Calculated properties

formula & symmetry & theory & calculated density [g/cm³] & decomposition energy ΔEd (compound minus competing phases) [meV atom⁻¹] \\
\hline
Cs2WO(O2)F4 & Cmc2_1 & r2SCAN+rVV10 & 5.07 & 75 \\